According to DFT-HSE06, F_O in amorphous In-Ga oxide (In:Ga = 1:1) (site: O, original bonds: O–Ga 1.88 Å, O–Ga 1.93 Å, O–In 2.17 Å) (remark: a learned potential made the glass; not checked against measurements; one site in one model; includes a lasting rearrangement of the glass) has a Fermi level, counted upwards from the conduction band minimum, at which the ion takes two electrons and parts into a neutral O vacancy and a distant ion (charge +1) of 0.87 eV. At the DFT-r2SCAN level, F occupying the oxygen site in a-InGaZnO4 (first shell of the O site before the defect is introduced: Ga at 1.86 Å, Zn at 1.97 Å, In at 2.21 Å) (remark: a learned potential made the glass; not checked against measurements; one site in one model; includes a lasting rearrangement of the glass) shows a Fermi level, counted upwards from the conduction band minimum, at which the ion takes two electrons and parts into a neutral O vacancy and a distant ion (charge +1) of 0.74 eV.